Computed values

crystal & space group & method & result \\
\hline
MgAgAlTe3 & Cm & DFT-r2SCAN & orientationally averaged effective hole mass (harmonic average) 0.662 mₑ \\
GaAsSiSe & P3m1, #156 & rev-vdW-DF2 & orientationally averaged effective hole mass (harmonic average) 0.208 mₑ; G_Hill 20.13 GPa; modulus of elasticity (Hill average) 49.85 GPa; C11 112.5 GPa; C12 24.88 GPa \\